First-principles data

At the DFT-r2SCAN level, a (100)-oriented surface of tetragonal Mn3CoAl4 in P4/mmm (4 Al termination above Mn3Co) shows an electron work function of 3.68 eV.